Simulation summary

formula & symmetry & system & method & result \\
\hline
trigonal ordered In0.75Ga0.25P0.25As0.75(11-20) surface & P3m1, No. 156 & d_slab = 6.3 Å & r2SCAN+D4 & computed E_gap 1.28 eV \\
monoclinic BaAsF & C2/m, No. 12 & - & DFT (r2SCAN) & shortest interatomic contact 2.547 Å \\
RhNi3 & Pm-3m & - & DFT-PBEsol & formation energy per atom 0.04 eV atom⁻¹ \\
rhombohedral RbNbCl6 & R-3, No. 148 & - & DFT (LDA) & harmonic average of the effective mass of holes over crystal directions 7.987 m_e \\